DFT results

compound & symmetry & functional & energy at which direct absorption first reaches 1 per micrometre [eV] & computed onset energy in excess of the band gap E$_g$ [eV] & energy at which direct absorption first reaches 10 per micrometre [eV] & direct optical absorption coefficient α at λ = 589 nm [per μm] & η$_{max}$ of an ideal 0.5 μm thick solar cell (direct transitions only) [%] \\
\hline
tetragonal CsLiMnTe$_2$ & I$\bar{4}$m2, No. 119 & r²SCAN+rVV10 shifted to the HSE06 gap & 3.17 & 0.40 & 3.44 & 0.00 & 2.7 \\
stoiberite (Cu$_5$V$_2$O$_{10}$) & - & r²SCAN shifted to the HSE06 gap & 3.14 & 0.21 & 3.25 & 0.00 & 3.0 \\
monoclinic Li$_3$GeF$_7$ & Cm, No. 8 & r²SCAN shifted to the HSE06 gap & 8.17 & 0.16 & 9.72 & 0.00 & 0.0 \\
orthorhombic C$_5$H$_{13}$NO & P2$_1$2$_1$2$_1$, No. 19 & r²SCAN+rVV10 shifted to the HSE06 gap & 7.07 & 0.08 & 7.49 & 0.00 & 0.0 \\
triclinic La$_2$Ti$_3$O$_9$ & P$\bar{1}$, No. 2 & r²SCAN shifted to the HSE06 gap & 4.56 & 0.32 & 5.04 & 0.00 & 0.0 \\
monoclinic AgC$_4$O$_2$Br$_2$ & P2$_1$/c, No. 14 & r²SCAN+rVV10 shifted to the HSE06 gap & 4.14 & 0.13 & 4.21 & 0.00 & 0.0 \\
monoclinic K$_3$La$_2$PuS$_6$ & C2/m, No. 12 & r²SCAN+rVV10 shifted to the HSE06 gap & 2.94 & 0.31 & 4.47 & 0.00 & 2.9 \\
orthorhombic K$_2$NaScO$_3$ & Cmme, No. 67 & r²SCAN shifted to the HSE06 gap & 4.67 & 0.43 & 5.85 & 0.00 & 0.0 \\
Pb(OH)Cl & C2/m & r²SCAN+rVV10 shifted to the HSE06 gap & 3.80 & 0.02 & 4.82 & 0.00 & 0.3 \\
Cu2FeSbO6 & P1 & r²SCAN+U shifted to the HSE06 gap & 3.13 & 0.11 & 3.14 & 0.00 & 3.1 \\
monoclinic NaSrI$_2$Br & P2$_1$/m, No. 11 & r²SCAN shifted to the HSE06 gap + SOC & 4.71 & 0.19 & 5.45 & 0.00 & 0.0 \\
orthorhombic In$_2$VO$_5$ & Cmcm, No. 63 & r²SCAN+U shifted to the HSE06 gap & 2.84 & 0.10 & 4.43 & 0.00 & 5.3 \\
triclinic C$_{16}$H$_{14}$N$_6$O & P$\bar{1}$, No. 2 & r²SCAN+rVV10 shifted to the HSE06 gap & 4.87 & 0.06 & 5.00 & 0.00 & 0.0 \\
rhombohedral CaPt(BO$_3$)$_2$ & R$\bar{3}$, No. 148 & r²SCAN shifted to the HSE06 gap & 4.27 & 0.19 & 4.54 & 0.00 & 0.0 \\
Sr$_2$LuNbO$_6$ double perovskite & - & r²SCAN shifted to the HSE06 gap & 4.98 & 0.11 & 5.11 & 0.00 & 0.0 \\
rhombohedral Na$_2$CeTeO$_6$ & R$\bar{3}$, No. 148 & r²SCAN shifted to the HSE06 gap & 3.88 & 0.19 & 4.09 & 0.00 & 0.1 \\
tetragonal Cs$_3$Eu$_2$I$_2$Br$_5$ & I4/mmm, No. 139 & r²SCAN+rVV10 shifted to the HSE06 gap & 3.23 & 0.06 & 3.68 & 0.00 & 2.6 \\
monoclinic KMo$_2$O$_6$F & C2/c, No. 15 & r²SCAN shifted to the HSE06 gap & 4.28 & 0.07 & 4.43 & 0.00 & 0.0 \\
monoclinic C$_{40}$H$_{26}$Br$_2$ & C2, No. 5 & r²SCAN+rVV10 shifted to the HSE06 gap & 3.17 & 0.12 & 3.17 & 0.00 & 2.4 \\
triclinic C$_{15}$H$_{14}$O$_4$S & P$\bar{1}$, No. 2 & r²SCAN+rVV10 shifted to the HSE06 gap & 3.16 & 0.09 & 3.56 & 0.00 & 2.7 \\
monoclinic C$_{14}$H$_{13}$PS & P2$_1$, No. 4 & r²SCAN+rVV10 shifted to the HSE06 gap & 4.24 & 0.03 & 4.51 & 0.00 & 0.0 \\
triclinic K$_2$Al$_2$O(PO$_4$)$_2$ & P$\bar{1}$, No. 2 & r²SCAN shifted to the HSE06 gap & 7.53 & 0.88 & 8.69 & 0.00 & 0.0 \\
Li4P2S6 & P-3m1 & r²SCAN shifted to the HSE06 gap & 4.27 & 0.54 & 4.55 & 0.00 & 0.0 \\
tetragonal LiAgBr$_2$ & P$\bar{4}$m2, No. 115 & r²SCAN+rVV10 shifted to the HSE06 gap & 3.72 & 0.04 & 5.21 & 0.00 & 0.5 \\
orthorhombic Zn$_3$(OH)$_2$F$_4$ & Pnnm, No. 58 & r²SCAN shifted to the HSE06 gap & 6.18 & 0.78 & 7.42 & 0.00 & 0.0 \\
orthorhombic Mg$_2$TiGeN$_4$ & Pmn2$_1$, No. 31 & r²SCAN shifted to the HSE06 gap & 4.45 & 0.46 & 4.83 & 0.00 & 0.0 \\
trigonal Ba$_4$Nb$_2$O$_9$ & P$\bar{3}$m1, No. 164 & r²SCAN shifted to the HSE06 gap & 4.81 & 0.32 & 4.97 & 0.00 & 0.0 \\
monoclinic CuSO$_3$ & C2/m, No. 12 & r²SCAN+rVV10 shifted to the HSE06 gap & 2.81 & 0.03 & 2.83 & 0.00 & 6.9 \\
triclinic KPuSn$_2$F$_8$ & P$\bar{1}$, No. 2 & r²SCAN shifted to the HSE06 gap & 5.99 & 2.35 & 6.76 & 0.00 & 0.0 \\
β-niobium oxyphosphate & P2$_1$/c, No. 14 & r²SCAN shifted to the HSE06 gap & 4.19 & 0.08 & 4.68 & 0.00 & 0.0 \\
monoclinic Rb$_6$I$_3$Br$_2$Cl & C2/m, No. 12 & r²SCAN shifted to the HSE06 gap + SOC & 4.72 & 0.15 & 5.85 & 0.00 & 0.0 \\
orthorhombic PbZrO$_3$ (lead zirconate) & Imma, No. 74 & r²SCAN shifted to the HSE06 gap + SOC & 3.04 & 0.23 & 4.02 & 0.00 & 3.7 \\